Simulation summary

Mo4SSe4Te3 in Pm was studied in HSEsol, where its calculated minimum direct band gap equals 1.199 eV.
Pb2ZrTiO6 in P4mm was studied in GGA-PBE, where its cell volume per atom equals 14.3 A^3/atom.
wurtzite GaN was studied in r²SCAN, where its calculated minimum direct band gap equals 2.306 eV. When it is measured, the band gap is 3.44 eV (hexagonal, 298 K).
Zr3AlC2 MAX phase was studied in DFT-LDA, where its DOS within ~0.4 eV of E_F equals 0.307 states/eV per atom.